First-principles data

1. Y$_2$ScAl$_2$ (Immm): r²SCAN cell volume per atom 25 A^3/atom
2. VRh4Ge2 (R-3m): r²SCAN cell volume per atom 15 A^3/atom
3. V$_2$Pd$_8$In (C2/m): r²SCAN cell volume per atom 15 A^3/atom
4. RbUS$_4$ (C2/c): r²SCAN+rVV10 cell volume per atom 29 A^3/atom